DFT results

Compound	Space group	Functional	Largest site-resolved magnetic moment [Bohr magnetons]	Saturation magnetisation μ_0M_s [T]	Modulus of the electron spin polarization P(EF) [%]	Energetic preference for ferromagnetism over the lowest-lying alternative ordering [meV per magnetic atom]
RbEuS₄	#125	r²SCAN+rVV10	6.46	0.00	0.0	-13